First-principles data

bare, siloxane-bridged (0001) surface of α-quartz SiO<sub>2</sub>, reaction BCl3 → BCl2* + Cl* (dissociative adsorption), simulation cell of area 1.44 nm² by r2SCAN+rVV10 (remark: may be largely strain; charges from the smooth valence density) → total Bader charge of the atoms that came from the gas (with the products adsorbed) 0.07 e